First-principles data

- F-doped 2H-WSe2 (P63/mmc) with 2.08% of Se sites substituted (6.7×10²⁰ cm⁻³), bulk layered crystal, periodic array of neutral dopants, at the undoped r2SCAN+rVV10 lattice, site symmetry m, no spin-orbit coupling: LAK on r2SCAN+rVV10 geometries (remark: not checked against measurements; another form is close in energy, and other methods may prefer it; one dopant per cell can't show mixed charge states) number of free carriers per dopant in the host's bands 0.00
- InAlP2 (P-4m2) with a substitutional Sn concentration of 3.4×10²⁰/cm³ (3.12% of Al lattice sites), ordered alloy, periodic array of neutral dopants, at the undoped r2SCAN lattice, no spin-orbit coupling: TASK on r2SCAN geometries (remark: not checked against measurements; one dopant per cell can't show mixed charge states) number of free carriers per dopant in the host's bands 0.00
- GaAs (F-43m) with 6.25% of the As atoms replaced by P (1.4×10²¹ cm⁻³), periodic array of neutral dopants, at the undoped r2SCAN lattice, no spin-orbit coupling: LAK on r2SCAN geometries (remark: not checked against measurements) number of free carriers per dopant in the host's bands 0.00
- InP (F-43m) with Tl replacing 1.56% of the In atoms (3.1×10²⁰ cm⁻³), periodic array of neutral dopants, at the undoped r2SCAN+rVV10 lattice, no spin-orbit coupling: LAK on r2SCAN geometries (remark: not checked against measurements) number of free carriers per dopant in the host's bands 0.00
- Ge-substituted diamond (Fd-3m, Ge/(Ge+C) = 3.12%, Ge content 5.5×10²¹ cm⁻³), periodic array of neutral dopants, at the undoped r2SCAN lattice, no spin-orbit coupling: TASK on r2SCAN geometries (remark: not checked against measurements) number of free carriers per dopant in the host's bands 0.00
- Te-doped AlN (P63mc, 6.25% of N sites substituted, 3.0×10²¹ cm⁻³), periodic array of neutral dopants, at the undoped r2SCAN lattice, no spin-orbit coupling: TASK on r2SCAN geometries (remark: not checked against measurements; the structure may be peculiar to so small a cell; one dopant per cell can't show mixed charge states) number of free carriers per dopant in the host's bands 0.00
- α-Ga2O3 (R-3c) with Mo on 1.56% of the Ga sites (6.5×10²⁰ cm⁻³), periodic array of neutral dopants, at the undoped r2SCAN lattice, no spin-orbit coupling: LAK on r2SCAN geometries (remark: not checked against measurements; one dopant per cell can't show mixed charge states) number of free carriers per dopant in the host's bands 0.00
- c-BN:Si (F-43m) with Si_N on 3.12% of N sites, 2.7×10²¹ cm⁻³, periodic array of neutral dopants, at the undoped r2SCAN lattice, site symmetry 3m, no spin-orbit coupling: r2SCAN (remark: not checked against measurements; another form is close in energy, and other methods may prefer it; one dopant per cell can't show mixed charge states) number of free carriers per dopant in the host's bands 0.00